Ta7NbAu4 (I4mm)
functional: DFT-HSE06
DOS within ~0.4 eV of EF: 0.510 states/eV per atom
energy relative to the composition-weighted average of Nb₂Au and Ta₂Au in their P4/nmm forms: -2.167 meV per atom